Calculated properties

molybdenum-doped Zn2SnO4 (P4122) with Mo substituting on 3.12% of Zn sites (7.7×10²⁰ cm⁻³), neutral dopants periodically arranged on sites with 6-fold oxygen coordination, undoped lattice constants from r2SCAN, SOC omitted / TASK on r2SCAN geometries (remark: not checked against measurements) / percentage contribution of molybdenum to the conduction band minimum (CBM): 0.7 % / conduction band edge spin splitting (minority minus majority): 0.025 eV